Computed values

MACE-MPA-0 (machine-learned potential) predicts that Sc5SbSe4 in Immm (remark: without LO-TO splitting) has a highest optical phonon frequency at Γ of 267 cm-1.
DFT (r2SCAN) gives Ga_In in Pt7In in Fm-3m (1-in-8 replacement) a DOS within ~0.4 eV of EF of 1.105 states/eV per atom.
r2SCAN+SOC gives P substituting for Sb (next to 5 In and 1 Sb) in In3AsSb2 in C2/m (1 in 8) a DOS within ~0.4 eV of EF of 0.350 states/eV per atom.
DFT (r2SCAN) predicts that Cr_Pt in A15 Nb3Pt in Pm-3n (1-in-8 replacement) has a DOS within ~0.4 eV of EF of 0.928 states/eV per atom.
DFT (r2SCAN) predicts that N_O (site 3 of 3) in Na3InP2O8 in C2/m (1-in-24 replacement) (remark: doubtful) has a calculated largest Eg near the Fermi energy of 2.477 eV.
hybrid DFT (HSE06) predicts that Cd_Al (site 2 of 4) in ordered Sc0.125In0.375Al0.5N in P3m1 (8.33% Cd substitution) (remark: doubtful) has a total magnetic moment per cell of 0.215 μB and a highest spin moment of any atom of 0.117 μB.
mBEEF predicts that a (101)-oriented surface of FeIr3Ga2 in P4/mmm (11.4 Å slab) has a vacuum work function of 4.7 eV.
DFT (PBEsol) gives neutral V_In in LaInAl in P31m (27-atom supercell, referenced to the pure elements) an E_form of 2.0 eV.
DFT (PBEsol) predicts that the (110) surface of Ba3SrCa2 in P4/mmm (13.2 Å film) has a vacuum work function of 2.5 eV.
DFT (r2SCAN) gives Sn substituting for Bi in Au7Bi in Fm-3m (1 in 4) (remark: doubtful) a substitution energy E_sub of -0.7 eV.
DFT (r2SCAN) predicts that a (110)-oriented surface of Rb2TcCl2I4 in C2/m (6.1 Å slab) has a DOS within ~0.2 eV of EF of 1.585 states/eV per atom.
r2SCAN+SOC gives a (100)-oriented surface of YScSb in P4/nmm (10.7 Å slab) a DOS within ~0.2 eV of EF of 1.085 states/eV per atom.
DFT (LDA) predicts that a film, in (10-10) orientation, of Ca3IrAl3Si2 (approximately 12 Å thick, indexed in the ordered unit cell, with Ba on the outermost Ca sites) has a calculated bandgap of 0.0 eV.
SevenNet-l3i5 (machine-learned potential) predicts that MnFe2Co in P-6m2 has a bulk modulus K of 102 GPa.
vdW-DF-C09 gives a (10-10)-oriented surface of LaAg3Zn2 in P63/mmc (11.8 Å slab) a calculated bandgap of 0.0 eV.
DFT (r2SCAN) predicts that a (110)-oriented surface of Zr2MnRh in P4/mmm (4.5 Å slab) has a calculated bandgap of 0.0 eV.
DFT (PBEsol) gives Ti substituting for Hf in Hf2CoNi in P4/mmm (1 in 16) a substitution energy E_sub of 0.1 eV.
DFT (PBEsol) predicts that neutral Pb_i in PbCo2F6 in P-31m (periodic cell with 27 atoms) has a maximum host-atom displacement of 1.423 angstrom.
hybrid DFT (HSE06) predicts that the (110) surface of MoGeSi in P4/mmm (9.2 Å film) has a vacuum work function of 4.2 eV.
hybrid DFT (HSE06) predicts that a (001)-oriented surface of BaNiSb in P213 (10.2 Å slab) has a calculated bandgap of 0.0 eV.
hybrid DFT (HSE06) predicts that a (100)-oriented surface of Sr2Pt4Si3 in I-4m2 (4.1 Å slab) has a DOS within ~0.2 eV of EF of 0.365 states/eV per atom.
mBEEF gives Bi_Sn in a sheet of TiNiSnS3 (1-in-6 replacement) (remark: doubtful: it includes the strain energy of another functional's geometry) a substitution energy E_sub of -0.1 eV.
hybrid DFT (HSE06) gives a (10-11)-oriented surface of Ta6V7 in R-3m (4.3 Å slab) (remark: doubtful: it includes the strain energy of another functional's geometry) a surface energy of 3.1 J m⁻².
hybrid DFT (HSE06) predicts that a (110)-oriented surface of α-MnO2 (20.6 Å slab) (remark: not the ground state) has a surface energy of 0.9 J m⁻².
MACE-MPA-0 (machine-learned potential) predicts that SnSi2N4 in Pm has a heat of formation of -0.6 eV atom⁻¹.
Stillinger-Weber (force field) predicts that ordered Cd0.25Zn0.75S in Pmn21 has a cell volume per atom of 21 Å3/atom.
BEEF-vdW gives CuIn in P6/mmm (remark: doubtful: it includes the strain energy of another functional's geometry) a heat of formation of 0.1 eV atom⁻¹.
r2SCAN+D3(BJ)-ATM gives ordered Mg2.5Zn0.5Ag in Pbam a DOS within ~0.4 eV of EF of 0.279 states/eV per atom.
HSE06+D3(BJ) gives neutral V_C in Y2CI2 in R-3m (periodic cell with 35 atoms) a calculated largest Eg near the Fermi energy of 0.862 eV and a calculated highest occupied to lowest unoccupied eigenvalue gap of 0.000 eV.
DFT (r2SCAN) gives BeZn2Hg2Te5 in P1 a heat of formation of -0.4 eV atom⁻¹.
PET-MAD-S 1.6 (machine-learned potential) predicts that neutral B_i in Ba3Au2In7 in C2/m (36-atom supercell, referenced to the pure elements) has an E_form of 2.2 eV.
DFT (r2SCAN) gives a neutral Sn vacancy (next to 5 Se and 1 Te) in Sn2Ge3Se4Te in Cm (30-atom cell, from the pure elements) (remark: doubtful: it includes the strain energy of another functional's geometry) an E_form of 0.3 eV.